{"formula": "MgPtSe2", "sg": "Immm, #71", "xc": "r2SCAN+rVV10", "absorption of a small sphere in water (400 to 700 nm) [μm²/μm³]": 6.7, "absorption of a small sphere in water (700 to 1350 nm) [μm²/μm³]": 0.74}
{"formula": "SrMgCdCl6", "sg": "P-31c, #163", "xc": "r2SCAN with spin–orbit coupling", "valence spin splitting [meV]": 0.00, "valence spin splitting coefficient α [eV Å]": 0.00, "conduction spin splitting [meV]": 0.00, "conduction spin splitting coefficient α [eV Å]": 0.00}
{"formula": "Ca5AgAu2", "sg": "I4/mcm, #140", "xc": "r2SCAN meta-GGA", "states at the Fermi level per eV per atom of its element (Ca 3d)": 0.50, "states at the Fermi level per eV per atom of its element (Ag 4d)": 0.029, "states at the Fermi level per eV per atom of its element (Au 5d)": 0.036}
{"formula": "MnP-type PdSn", "xc": "r2SCAN meta-GGA", "reflectance (450 nm) [%]": 59, "reflectance (550 nm) [%]": 60, "reflectance (633 nm) [%]": 62, "reflectance (650 nm) [%]": 62}
{"formula": "Co2Fe3P6TeO24", "sg": "P1", "xc": "r2SCAN+U", "mean Bader basin volume (Co) [Å³]": 10.8, "mean Bader basin volume (Fe) [Å³]": 7.5, "mean Bader basin volume (P) [Å³]": 2.8, "mean Bader basin volume (Te) [Å³]": 12.2, "mean Bader basin volume (O) [Å³]": 15.1}
{"formula": "FeCoPt3", "sg": "P21/m, #11", "xc": "r2SCAN meta-GGA", "plasma frequency [eV]": 4.52, "rms Fermi velocity [×10⁵ m/s]": 5.15, "resistivity times mean free path [×10⁻¹⁶ Ω m²]": 15.4, "lowest plasma frequency [eV]": 4.20, "highest plasma frequency [eV]": 4.72, "resistivity times mean free path along best axis [×10⁻¹⁶ Ω m²]": 14.2}
{"formula": "CaTmAgTe3", "sg": "P21/m, #11", "xc": "r2SCAN+rVV10 shifted to the HSE06 gap", "remark": "4f levels left out", "computed onset above band gap [eV]": 0.60, "onset of direct absorption at 10 per μm [eV]": 2.75, "direct absorption at 589 nm [per μm]": 1.9, "efficiency of an ideal solar cell 0.5 μm thick by direct absorption [%]": 18.6}
{"formula": "La2Rh4P3", "sg": "I-4m2", "xc": "r2SCAN meta-GGA", "electrons per atom (filled shells, P 3p)": 3.5, "band centre from the Fermi level (filled shells, P 3p) [eV]": -4.23}
{"formula": "La2ScIr4Ge3", "sg": "P-4m2, #115", "xc": "r2SCAN meta-GGA", "remark": "metallic, and in good metals electrons carry most of the heat", "bulk over shear modulus": 2.83, "longitudinal sound speed [km/s]": 4.40, "transverse sound speed [km/s]": 2.16, "mean sound speed [km/s]": 2.42, "Debye temperature [K]": 269, "minimum lattice thermal conductivity [W/(m K)]": 0.68}
{"formula": "Ag5Al", "sg": "Cm, #8", "xc": "r2SCAN meta-GGA", "field gradient Vzz (Al) [×10²¹ V/m²]": -0.16, "field gradient's asymmetry (Al)": 0.04, "quadrupole coupling size (Al) [MHz]": 0.567, "highest NQR line (Al) [MHz]": 0.170}
{"formula": "CsNa2SbBr6", "sg": "R3, #146", "xc": "r2SCAN shifted to the HSE06 gap with spin–orbit coupling", "refractive index at long wavelengths": 1.96, "electronic permittivity": 3.83, "refractive index at 589 nm": 2.06, "birefringence at long wavelengths": 0.001, "birefringence at 589 nm": 0.007, "Abbe number": 12}
{"formula": "TiMoSi4", "sg": "C2/m, #12", "xc": "r2SCAN meta-GGA", "reflectance (450 nm) [%]": 44, "reflectance (550 nm) [%]": 47, "reflectance (633 nm) [%]": 47, "reflectance (650 nm) [%]": 47}